{"compound": "L12 CrPt3", "space_group": "Pm-3m", "system": "(001)-plane biaxial strain: +1.5%", "experimental value": "unstrained CrPt3 (Cu3Au type, Pm-3m): saturation moment per atom = 0.545 μB (0 K, ordered state)", "method": "LDA", "magnetic moment [μB/atom]": 0.6}
{"compound": "FeCoNi2", "space_group": "P4/mmm", "method": "HSE06", "magnetic moment [μB/atom]": 1.6}
{"compound": "MnRh4", "space_group": "I4/m", "method": "PBEsol", "remark": "not the ground state", "magnetic moment [μB/atom]": 0.5}
{"compound": "Ba2CuNiO4", "space_group": "C2/m", "system": "(001)-plane biaxial strain: -2%", "method": "LDA+U", "magnetic moment [μB/atom]": 0.1}
{"compound": "Bi2CeLi3", "space_group": "P-3m1", "system": "(10-10)-plane biaxial strain: -1.5%", "method": "r²SCAN+SOC", "magnetic moment [μB/atom]": 0.2}
{"compound": "CoMnSe2", "space_group": "P-4m2", "method": "r²SCAN+rVV10", "remark": "doubtful: it relaxed to a cell whose proportions differ from the given one's by over 8%", "magnetic moment [μB/atom]": 1.8}
{"compound": "Ta3CrMo2Co3Pt3", "space_group": "P-1", "method": "r2SCAN", "remark": "doubtful", "magnetic moment [μB/atom]": 0.3}
{"compound": "MnPd2PtO6", "space_group": "Cmmm", "method": "HSE06", "magnetic moment [μB/atom]": 0.5}
{"compound": "FeIrPtV", "space_group": "Pmmm", "method": "r2SCAN", "remark": "doubtful", "magnetic moment [μB/atom]": 0.4}
{"compound": "As2FeO", "space_group": "Pmc21", "system": "-1.2% strain applied along the [100] axis", "method": "r²SCAN+D3(BJ)", "magnetic moment [μB/atom]": 0.0}
{"compound": "I6VZr", "space_group": "P-31m", "method": "LDA", "remark": "not the ground state", "magnetic moment [μB/atom]": 0.3}
{"compound": "Br6Cs2Mo", "space_group": "Fm-3m", "method": "AM05", "magnetic moment [μB/atom]": 0.2}
{"compound": "CoIn2Sc3", "space_group": "P4/mmm", "system": "+2.4% biaxial strain parallel to (110), zero out-of-plane strain", "method": "PBEsol+SOC", "magnetic moment [μB/atom]": 0.1}
{"compound": "F6NiRh", "space_group": "R-3", "system": "(0001)-plane biaxial strain: +1.2%", "method": "r2SCAN", "magnetic moment [μB/atom]": 0.4}
{"compound": "Ba3FeBi2O9", "space_group": "P-3m1", "method": "AM05", "magnetic moment [μB/atom]": 0.3}
{"compound": "NiO3Si", "space_group": "R-3", "system": "-1.5% strain applied along the [0001] axis", "method": "PBEsol+U+SOC", "magnetic moment [μB/atom]": 0.4}